Calculated properties

revPBE+D3(BJ) predicts that the (11-20) surface of AgAl (space group P-6m2) (7.3 Å film) has a work function of 4.08 eV.
r2SCAN gives the (010) surface of Nb2WMo (space group Cmmm) (9.1 Å film) a work function of 4.62 eV.
PBEsol gives the (0001) surface of BaSn3 (space group P63/mmc) (10.8 Å film) a work function of 3.74 eV.
RPBE gives a (001) film of Co (about 12 Å thick, with Cu for the outermost Co) a work function of 3.94 eV.